Calculated properties

Zr2VN3 (P-3m1); PBEsol (remark: doubtful; without LO-TO splitting); ω_max(Γ): 563 cm⁻¹
Mo3Se5Te (Cm); PET-OMAD-S+D3(BJ) (machine-learned potential) (remark: without LO-TO splitting); ω_max(Γ): 345 cm⁻¹
InGaAlAs3 (Imm2); PBE (remark: without LO-TO splitting); ω_max(Γ): 348 cm⁻¹
ordered Zr0.5Ti0.5NCl (P2/m); PET-OMAD-S+D3(BJ) (machine-learned potential) (remark: without LO-TO splitting); ω_max(Γ): 729 cm⁻¹
CdZn4S4Te (R3m); PET-OMAD-S+D3(BJ) (machine-learned potential) (remark: without LO-TO splitting); ω_max(Γ): 348 cm⁻¹
BaHfTe3 (Pnma); PBEsol (remark: without LO-TO splitting); ω_max(Γ): 173 cm⁻¹
Li2CdSnGe2 (R3m); PET-OMAD-S (machine-learned potential) (remark: without LO-TO splitting); ω_max(Γ): 322 cm⁻¹
ordered Ge0.5SiSn0.5C (P3m1); MACE-MPA-0 (machine-learned potential) (remark: without LO-TO splitting); ω_max(Γ): 726 cm⁻¹